We ran HSE on the point defect Os<sub>Ge</sub> in tetragonal GeO<sub>2</sub> (charge 0, spin 1, about D2h symmetry, nucleus: O with 3 Ge at 1.88 to 1.91 Å, 3.93 Å from the atom with the most spin, mean of 8 alike) and found that its principal ¹⁷O hyperfine value (smallest in size) is -0.87 MHz, its principal ¹⁷O hyperfine value (middle in size) is -0.92 MHz, its principal ¹⁷O hyperfine value (largest in size) is -2.00 MHz and its core-polarization part of the isotropic ¹⁷O hyperfine coupling is 0.17 MHz.